When Zr2In3 [P4/m, tetragonal] is calculated with r²SCAN, the Zr 4d electron count per atom (filled states) is 3.2, the zirconium 4d band centre (filled states only, Fermi level at zero) is -1.65 eV, the In 5s electron count per atom (filled states) is 1.1, the indium 5s band centre (filled states only, Fermi level at zero) is -5.95 eV, the In 5p electron count per atom (filled states) is 2.1 and the indium 5p band centre (filled states only, Fermi level at zero) is -3.03 eV.
When Sr2ScTeO6 [R-3] is calculated with r²SCAN, the Sc 3d electron count per atom (filled states) is 1.3, the scandium 3d band centre (filled states only, Fermi level at zero) is -5.20 eV, the Te 5s electron count per atom (filled states) is 1.2, the tellurium 5s band centre (filled states only, Fermi level at zero) is -9.97 eV, the Te 5p electron count per atom (filled states) is 1.5 and the tellurium 5p band centre (filled states only, Fermi level at zero) is -7.67 eV.
We ran r²SCAN+rVV10 on Sr2CaSe3 [P-3m1] and found that its Se 4p electron count per atom (filled states) is 5.5 and its centroid of the occupied Se 4p PDOS (E_VBM = 0) is -1.31 eV.
We ran r²SCAN on Rh3Zn3Ga [Cmmm, orthorhombic] and found that its Ga 4p electron count per atom (filled states) is 2.4 and its gallium 4p band centre (filled states only, Fermi level at zero) is -3.68 eV.
When KAuThSe3 [Cmcm, orthorhombic] is calculated with r²SCAN+rVV10, the K 3p electron count per atom (filled states) is 6.0, the centroid of the occupied K 3p PDOS (E_VBM = 0) is -13.61 eV, the Au 5d electron count per atom (filled states) is 9.6, the centroid of the occupied Au 5d PDOS (E_VBM = 0) is -3.64 eV, the Th 6d electron count per atom (filled states) is 2.4 and the Th 5f electron count per atom (filled states) is 0.7.
When Ba4PdSI2 [P2/m, monoclinic] is calculated with r²SCAN+rVV10, the I 5p electron count per atom (filled states) is 5.7 and the iodine 5p band centre (filled states only, Fermi level at zero) is -5.24 eV.
We ran r²SCAN on Y2NiPd [P21/m] and found that its Y 4d electron count per atom (filled states) is 2.0, its yttrium 4d band centre (filled states only, Fermi level at zero) is -2.06 eV, its Ni 3d electron count per atom (filled states) is 8.9, its nickel 3d band centre (filled states only, Fermi level at zero) is -1.58 eV, its Pd 4d electron count per atom (filled states) is 9.3 and its palladium 4d band centre (filled states only, Fermi level at zero) is -3.63 eV.
We ran r²SCAN on FeRuP [P4/nmm] and found that its Fe 3d electron count per atom (filled states) is 6.7, its iron 3d band centre (filled states only, Fermi level at zero) is -3.33 eV, its Ru 4d electron count per atom (filled states) is 7.3, its ruthenium 4d band centre (filled states only, Fermi level at zero) is -2.83 eV, its P 3p electron count per atom (filled states) is 3.6 and its phosphorus 3p band centre (filled states only, Fermi level at zero) is -5.85 eV.
We ran r²SCAN+rVV10 on Tl2PbHfTe4 [C2/c, monoclinic] and found that its Tl 6s electron count per atom (filled states) is 1.9, its centroid of the occupied Tl 6s PDOS (E_VBM = 0) is -5.57 eV, its Tl 6p electron count per atom (filled states) is 1.1, its Pb 6s electron count per atom (filled states) is 1.9, its centroid of the occupied Pb 6s PDOS (E_VBM = 0) is -8.16 eV and its Pb 6p electron count per atom (filled states) is 1.8.
We ran r²SCAN+rVV10 on Sr2SnTe4 [Ama2] and found that its Sn 5s electron count per atom (filled states) is 1.4, its centroid of the occupied Sn 5s PDOS (E_VBM = 0) is -7.63 eV, its Sn 5p electron count per atom (filled states) is 2.3, its Te 5s electron count per atom (filled states) is 1.8, its centroid of the occupied Te 5s PDOS (E_VBM = 0) is -10.24 eV and its Te 5p electron count per atom (filled states) is 4.8.
We ran r²SCAN+U on Na2Ni7O14 [P-1] and found that its Ni 3d electron count per atom (filled states) is 8.0, its centroid of the occupied Ni 3d PDOS (E_VBM = 0) is -4.22 eV, its O 2p electron count per atom (filled states) is 4.9 and its centroid of the occupied O 2p PDOS (E_VBM = 0) is -3.73 eV.
We ran r²SCAN on Ba7PtAu3 [Cm, monoclinic] and found that its Ba 5p electron count per atom (filled states) is 6.0, its barium 5p band centre (filled states only, Fermi level at zero) is -14.49 eV, its Pt 5d electron count per atom (filled states) is 9.5, its platinum 5d band centre (filled states only, Fermi level at zero) is -3.07 eV, its Au 5d electron count per atom (filled states) is 9.9 and its gold 5d band centre (filled states only, Fermi level at zero) is -4.61 eV.
When CaRu2SiAs [I4mm, tetragonal] is calculated with r²SCAN, the Ru 4d electron count per atom (filled states) is 7.6, the ruthenium 4d band centre (filled states only, Fermi level at zero) is -2.45 eV, the Si 3p electron count per atom (filled states) is 2.8, the silicon 3p band centre (filled states only, Fermi level at zero) is -3.62 eV, the As 4s electron count per atom (filled states) is 1.6 and the arsenic 4s band centre (filled states only, Fermi level at zero) is -12.12 eV.
We ran r²SCAN on EuMoO4Cl [P-1, triclinic] and found that its Eu 5d electron count per atom (filled states) is 1.1, its centroid of the occupied Eu 5d PDOS (E_VBM = 0) is -2.86 eV, its Eu 4f electron count per atom (filled states) is 6.2, its centroid of the occupied Eu 4f PDOS (E_VBM = 0) is -1.01 eV, its Mo 4d electron count per atom (filled states) is 3.4 and its centroid of the occupied Mo 4d PDOS (E_VBM = 0) is -4.26 eV.
When Ba3Cu2Zn2As4 [P-3m1, trigonal] is calculated with r²SCAN+rVV10, the Ba 5p electron count per atom (filled states) is 6.0, the barium 5p band centre (filled states only, Fermi level at zero) is -13.89 eV, the Cu 3d electron count per atom (filled states) is 9.8, the copper 3d band centre (filled states only, Fermi level at zero) is -3.11 eV, the Zn 3d electron count per atom (filled states) is 10 and the zinc 3d band centre (filled states only, Fermi level at zero) is -7.67 eV.
When Sc11Ag4Zn9 [Cmmm, orthorhombic] is calculated with r²SCAN, the Sc 3d electron count per atom (filled states) is 2.1, the scandium 3d band centre (filled states only, Fermi level at zero) is -1.62 eV, the Ag 4d electron count per atom (filled states) is 9.7, the silver 4d band centre (filled states only, Fermi level at zero) is -5.53 eV, the Zn 3d electron count per atom (filled states) is 9.9 and the zinc 3d band centre (filled states only, Fermi level at zero) is -7.24 eV.